First-principles data

| compound | space group | system | theory | remark | work function [eV] |
|---|---|---|---|---|---|
| B$_{2}$CTe | P3m1 | 2D form, number of layers: 2 | MS2 | doubtful | 3.1 |
| PdNiGe2 | Pmn21 | (100) surface, 7.0 Å film | r2SCAN+rVV10 | - | 4.6 |
| Co$_{2}$NiAl(100) surface | I4/mmm | 7.1 Å thick | GGA-PBE | - | 4.5 |
| inverse Heusler Mn$_{2}$CoSi(110) surface | F$\bar{4}$3m | 4.0 Å thick | r²SCAN | - | 4.2 |
| WMo$_{6}$(110) surface | C2/m | 8.7 Å thick | r²SCAN | - | 4.3 |
| CdI2-type platinum diselenide | - | 2D form, number of layers: 3 | LDA+SOC | doubtful | 4.9 |
| MoP (molybdenum phosphide) | P$\bar{6}$m2 | (11$\bar{2}$0) surface, 6.5 Å thick | LDA | - | 4.6 |
| Si$_{3}$C(110) surface | Imm2 | 16.1 Å thick | r²SCAN | - | 4.6 |